Computed values

tetragonal Sr2Pt4InGe3 in P-4m2 | r2SCAN | formation energy per atom -0.83 eV/atom